DFT results

Calculations on Mg8Se5S3 (I4/mmm) with PET-OMAD-S+D3(BJ) (machine-learned potential) yield an energy relative to the composition-weighted average of MgS and MgSe in their Fm-3m forms of 17.96 meV/atom.
With DFT-PBEsol, we obtain for HfCuSn (P-6m2, No. 187) (remark: doubtful) a resistivity ρ at 300 K of 69.0 micro-ohm cm.